With HSE06+D3(BJ), we obtain for C9H6FeO8 (P-1) (at 0.5 GPa) a theoretical smallest direct gap of 3.683 eV.
With r²SCAN, we obtain for TiBaAs₂O₈ (P-3, No. 147) (+4.5% (0001) biaxial strain, out-of-plane dimension fixed) a theoretical smallest direct gap of 3.187 eV.
Calculations on Cu₃Ti₂ (I4/mmm, No. 139) (+1% (001) biaxial strain, out-of-plane dimension fixed) with r²SCAN (remark: doubtful) yield an energy relative to the unstrained cell of 2.691 meV/atom and a mean in-plane stress, positive in tension of 3.001 GPa.
With r²SCAN, we obtain for BiFe₂SbO₈ (Immm, No. 71) a net magnetic moment of 0.00 μB/atom.
With optB88-vdW, we obtain for HfOBr₂ (R3m, No. 160) (at 0.5 gigapascals) a theoretical band gap of 2.39 eV.
With r²SCAN, we obtain for BiLaS (P4/nmm, No. 129) (-2.4% (001) biaxial strain, out-of-plane dimension fixed) (remark: doubtful: the k-mesh, or the interpolation on it, may be too coarse) a density of states within about 0.2 eV of the Fermi level of 0.084 states/eV per atom.
With SCAN, we obtain for Ga₃SbAs₄ (P3m1, No. 156) (at the lattice parameters of Ga₃AlAs₄) a density of states within about 0.2 eV of the Fermi level of 0.325 states/eV per atom.
With r²SCAN, we obtain for Ni9Al2Si (P4/mmm) (at 4.5 GPa) a lattice constant a of 3.481 Å, a lattice constant c of 10.44 Å, a density of 8.014 g/cm³, a mean distance to the nearest neighbour of 2.440 Å, a shortest distance from Al to its first shell of neighbours of 2.462 Å and a longest distance from Al to its first shell of neighbours of 2.494 Å.